tBuNH2 adsorbed on bare Cu(111), coverage 1.14 per nm², intact by rev-vdW-DF2 -> shortest bond from adsorbate N to surface Cu 2.13 Å